Simulation summary

At the transition-state theory on rev-vdW-DF2//r2SCAN+rVV10 (no better than guessing on published processes) level, the initial uptake of HfCl4 after the inhibitor diethyl disulfide (100 Pa; a full layer wherever it stays) on bare W(110) versus amorphous SiO2 with 4.1 OH per nm² (precursor at 10 Pa) (remark: this method missed its lab check on sticking probabilities; first steps on ideal surfaces, not a film's selectivity; one patch of a glass that a learned potential made; the limits are for a further step that takes 1 s or no time; the slab has a lower form; this approach missed its lab check on selectivity; uptake on W(110) is rough) shows a lower bound on the uptake rate on W(110) relative to that on SiO2 at 150 °C, as log10 of -14.4, a lower bound on the uptake rate on W(110) relative to that on SiO2 at 250 °C, as log10 of -14.7, a lower bound on the uptake rate on W(110) relative to that on SiO2 at 350 °C, as log10 of -14.5, an upper bound of log_10(r_W(110)/r_SiO2), r = uptake rate, at 150 °C of -6.3, an upper bound of log_10(r_W(110)/r_SiO2), r = uptake rate, at 250 °C of -5.5 and an upper bound of log_10(r_W(110)/r_SiO2), r = uptake rate, at 350 °C of -4.7.
According to PBEsol + Landauer transport, N-terminated rock-salt TiN(111), 7 atomic planes thick, sandwiched between CsCl-type RuSi(110) (listed from the bottom up, matched at 7:11:7 surface cells, strained by up to 2.6%, each crystal's close-packed rows turned from the last one's by 17° then 17°) (remark: the same calculation in r2SCAN missed its lab check on sharp joins of pure metals; an idealized interface) has a resistance-area product of 6.84 fΩ m², a mean electron reflectance of 74.1 % and a ballistic Landauer conductance per unit area of 0.1083 ×10¹⁵ S/m².
According to LAK on r2SCAN geometries, a Zn atom (neighbours O at 1.90, 1.94, 2.04 and 2.16 Å; nearest metal Zn at 3.15 Å; 5.84 Å from the defect) at an O vacancy holding one H (charge 0; as H on metal; the missing O was bonded to 5 Zn; nearest metals Zn at 2.0 Å, Zn at 2.2 Å, Zn at 2.2 Å, Zn at 2.4 Å and Zn at 2.4 Å) in amorphous Ga-Zn oxide (Ga:Zn = 1:5) (remark: a learned potential made the glass; it may ionize in a larger cell; this form is never the stable one in HSE06) has a s-projected atomic spin population (PAW sphere) of 0.005 electrons, a p-projected spin density integrated over the atomic PAW sphere of 0.002 electrons and a d contribution to the atomic spin moment inside the PAW sphere of 0.001 electrons.
According to DFT (r2SCAN), a Zn atom (bonded to 4 O; 3.61 Å from the defect) at interstitial H (charge +1; as a hydroxyl; nearest metals Zn at 2.5 Å, In at 2.6 Å, In at 2.6 Å, In at 2.7 Å and Ga at 2.9 Å) in amorphous InGaZnO4 of low density (5.53 g/cm³) (remark: such values missed their lab check; a learned potential made the glass) has an electric quadrupole interaction constant C_Q(⁶⁷Zn) of 20.9 MHz and a quadrupolar asymmetry of 0.89.
At the DD-RSH-CAM level, a substitutional vanadium impurity at the Hf site in orthorhombic HfO2 (hafnia) [Pca2_1] (remark: less sure for a partly filled d or f shell; this method missed its lab check) shows a (0/+) charge transition level above the VBM of 1.86 eV, a (0/+) charge transition level below the CBM of 5.25 eV, a (-/0) charge transition level above the VBM of 2.66 eV, a (-/0) charge transition level below the CBM of 4.45 eV, a (2-/-) charge transition level above the VBM of 5.19 eV and a (2-/-) charge transition level below the CBM of 1.91 eV.
At the HSE06 on r2SCAN geometries level, an O atom (bonded to 3 Ga; 3.70 Å from the defect) at interstitial H (charge -1; as a hydroxyl; nearest metals Ga at 2.4 Å, In at 2.5 Å, In at 2.8 Å, Ga at 2.9 Å and Ga at 3.0 Å) in amorphous oxide of In and Ga in the atomic ratio 1:2 (remark: such values missed their lab check; a learned potential made the glass; it may ionize in a larger cell; metals trap two of the electrons, and in HSE06 such forms are almost never as stable as charge +1) shows a nuclear quadrupole coupling constant C_Q of ¹⁷O of 6.43 MHz.
According to PBE0-D3(BJ)//ωB97X-D3(BJ), the pre-reactive complex for the oxidative addition reaction Mo(CO)5 + Si2H6 → Mo(SiH3)2(CO)5 in the gas phase (singlet) (remark: not checked against measurements) has an enthalpy change from the free reactants at 298 K of -86.1 kJ/mol.
At the transition-state theory on r2SCAN+rVV10 (no better than guessing on published processes) level, the initial uptake of bis(ethylcyclopentadienyl)ruthenium with no inhibitor on wurtzite CoO(0001) with 5.7 bridging OH per nm² (a model of cobalt's native oxide) versus methylated amorphous SiO2 (a model of SiOCH), with 2.8 Si-CH3 and 1.4 OH per nm² (precursor at 10 Pa) (remark: this method missed its lab check on sticking probabilities; first steps on ideal surfaces, not a film's selectivity; one patch of a glass that a learned potential made; the slab may have a lower form; this approach missed its lab check on selectivity; uptake on SiOCH may be too high; uptake on oxidised Co may be too high) shows a log10(rate on oxidised Co / rate on SiOCH) at 250 °C of 12.4 and a log10(rate on oxidised Co / rate on SiOCH) at 350 °C of 9.8.